First-principles data

VW(010) surface (Cmmm, orthorhombic) (slab: large) was studied in BEEF-vdW, on RPBE's structures, where its N adsorption energy (BEEF-vdW) equals -2.29 eV, its O adsorption energy (BEEF-vdW) equals -2.25 eV and its nitrogen adsorption energy minus oxygen adsorption energy with the BEEF-vdW functional equals -0.04 eV.
Zr3Ge2(211) surface (P4/mbm, tetragonal) was studied in BEEF-vdW, on RPBE's structures, where its N adsorption energy (BEEF-vdW) equals -2.52 eV.
NbSi(100) surface (Cmcm, orthorhombic) (slab: large) was studied in BEEF-vdW, on RPBE's structures, where its N adsorption energy (BEEF-vdW) equals -2.34 eV.